Simulation summary

## Al0.375Ga0.625Sb/Al0.1875Ga0.8125Sb on GaSb(001)
HSE06 + spin-orbit coupling results
ΔE_c (Al0.1875Ga0.8125Sb relative to Al0.375Ga0.625Sb): -0.178 eV
ΔE_v (Al0.375Ga0.625Sb relative to Al0.1875Ga0.8125Sb): -0.081 eV
theoretical band gap of Al0.375Ga0.625Sb: 1.058 eV
theoretical band gap of Al0.1875Ga0.8125Sb: 0.800 eV

## amorphous SiO2/largely crystalline HfO2 with an oxide layer of 75% Be and 25% Th
r2SCAN with HSE06's opening results
remark: a learned potential made the glass
theoretical slab band gap: 5.029 eV

## Rh(111)–Ca-ended CaSnO3(010) interface
r2SCAN+rVV10 results
interlayer distance at the interface: 2.32 Å

## MoGe2(101) on NbSe2(0001)
r2SCAN+rVV10 results
work per unit area to separate the interface into two free surfaces: 1.24 J/m2
shortest distance across the interface: 2.50 Å
contact potential difference (CPD): -1.16 eV